Simulation summary

K4ZnBiAs (R3m), +1% biaxial strain in the (10-10) plane; PET-OMAD-S (machine-learned potential); elastic strain energy: 0.645 meV atom⁻¹; average in-plane stress (tensile positive): 0.264 GPa
monoclinic BST 50/50 (BaSrTi₂O₆) (Pm, #6), +0.8% biaxial strain in the (100) plane; DFT-PBEsol; elastic strain energy: 0.878 meV atom⁻¹; average in-plane stress (tensile positive): 1.562 GPa
monoclinic Al5 As5 Ga3 N3 (Cm, #8), +1.5% biaxial strain in the (100) plane, other dimensions held; PET-OMat-S (machine-learned potential); elastic strain energy: 4.393 meV atom⁻¹; average in-plane stress (tensile positive): 2.401 GPa
trigonal zinc silicon nitride (ZnSiN₂) (P3m1, #156), +2.25% biaxial strain in the (0001) plane, other dimensions held; MACE-MPA-0 (machine-learned potential); elastic strain energy: 12.87 meV atom⁻¹; average in-plane stress (tensile positive): 8.077 GPa
tetragonal Hf1 O8 Ti1 Zr2 (I4̄2m, #121), -1.5% uniaxial strain along [001]; DFT-PBE; elastic strain energy: 2.228 meV atom⁻¹; longitudinal stress in uniaxial tension (+) or compression (−): -4.034 GPa
Pr2O3 (P-3m1), +0.5% uniaxial strain along [0001]; SevenNet-0 (machine-learned potential); elastic strain energy: 0.128 meV atom⁻¹; longitudinal stress in uniaxial tension (+) or compression (−): 0.478 GPa
monoclinic Ge1 Si2 (Cm, #8), +2% uniaxial strain along [010]; DFT-PBEsol; elastic strain energy: 3.768 meV atom⁻¹; longitudinal stress in uniaxial tension (+) or compression (−): 2.858 GPa
Ti2N2O (Cmc21), -3% uniaxial strain along [100]; DFT-PBE; elastic strain energy: 4.927 meV atom⁻¹; longitudinal stress in uniaxial tension (+) or compression (−): -2.990 GPa
monoclinic Br5 Cl1 Rb6 (C2/m, #12), +0.5% biaxial strain in the (100) plane; DFT-r2SCAN; elastic strain energy: 0.145 meV atom⁻¹; average in-plane stress (tensile positive): 0.176 GPa
monoclinic Ge1 N4 Si1 Zn2 (Pc, #7), +3% biaxial strain in the (010) plane, other dimensions held; PET-MAD-S 1.6 (machine-learned potential); elastic strain energy: 26.36 meV atom⁻¹; average in-plane stress (tensile positive): 12.29 GPa
orthorhombic Co1 Fe1 (Cmmm, #65), +1.5% uniaxial strain along [001]; SevenNet-l3i5 (machine-learned potential); elastic strain energy: 0.628 meV atom⁻¹; longitudinal stress in uniaxial tension (+) or compression (−): 1.521 GPa
B2 MgTl, +1.5% biaxial strain in the (001) plane; DFT-PBEsol (remark: doubtful); elastic strain energy: 2.055 meV atom⁻¹